Calculated properties

## (112̄0) GaAl₂P₂As surface (P3m1, No. 156), 5.9 Å film
HSE06@PBE results
IP: 5.9 eV